First-principles data

Formula, Symmetry, Theory, Modulus of the Ce atomic spin moment with SO coupling [μ_B], net spin moment with SOC [μB per formula unit]
monoclinic Tl2AgCeCl6 (thallium silver cerium chloride), "P2_1/c, no. 14", r2SCAN+U, 0.98, 0.99